formula, space group, case, theory, remark, isotropic ⁷⁷Se hyperfine coupling constant [MHz], anisotropic ⁷⁷Se hyperfine coupling constant b (A∥ = a + 2b) [MHz]
diamond cubic Si, Fd-3m, "Pt on Si's site next to Se on Si's site, charge +1, spin 1/2, about C1 symmetry, nucleus: Se with 3 Si at 2.43 Å and 1 Pt at 2.52 Å, part of the defect, 2.52 Å from the atom with the most spin", r²SCAN on HSE06 geometries, "sensitive to the k-mesh; rough, as it's sensitive to the k-mesh; the isotropic part lacks core polarization; in a test radical the isotropic part was over 25% off the all-electron value", -12.3, -3.40
zinc-blende GaAs, F-43m, "Se on As's site next to a vacancy of Ga, charge 0, spin 1, about Cs symmetry, nucleus: Se with 3 Ga at 2.47 to 2.48 Å, part of the defect, 3.89 Å from the atom with the most spin", r²SCAN on HSE06 geometries, "the ground state is unsure; rough, as it's sensitive to the k-mesh; the isotropic part lacks core polarization; in a test radical the isotropic part was over 25% off the all-electron value", 3.71, 2.33